HSE06 predicts that Ga on As's site near the interface of Al2O3 on cation-terminated In0.5Ga0.5As(001) (0.7 Å into the In0.5Ga0.5As from interface 2, the lower cation-terminated (001) face of In0.5Ga0.5As against Al2O3, at a site bonded to 2 Ga + 2 In) (remark: one site in one model; one charge is only metastable; includes a wider rearrangement of the stack; not converged with the cell's size; its depth differs with its charge; this method missed its lab check; includes rebonding) has a mass-weighted distortion ΔQ (0/-2) of 34.0 amu^½ Å.

DD-r²SCAN gives the Zr-O pair (Zr_Si–O_i) in quartz (SiO2) [P3_221, No. 154] (total magnetic moment 0 μB for q = 0 and 1 μB for q = -1) a total mass-weighted distortion ΔQ (0/-1) of 4.61 amu^½ Å and a peak atomic displacement for the 0/-1 charge-state pair of 0.58 Å.